Q: What does DFT-r2SCAN give for the (100) surface of Ho4NiGa12 (Im-3m) (ending in NiGa8 over Ga)?
A: The vacuum work function is 4.1 eV.